Computed values

## NiZnTe2 (R3m)
MACE-MPA-0 (machine-learned potential) results
C44: 16.18 GPa
VRH Poisson's ratio: 0.353
polycrystalline longitudinal sound velocity: 3.568 km/s
polycrystalline transverse sound velocity: 1.701 km/s
θD^el: 191.2 K

## W4SeTe7 (P3m1), -1% uniaxial strain along [1-100]
rev-vdW-DF2 results
a-axis length: 3.481 Å
c-axis length: 28.04 Å
density: 9.582 g/cm3
average nearest-neighbor distance ⟨dNN⟩: 2.700 Å
minimum first-shell coordination distance d_min of Te: 2.724 Å
longest Te–neighbour distance in the first coordination sphere: 2.739 Å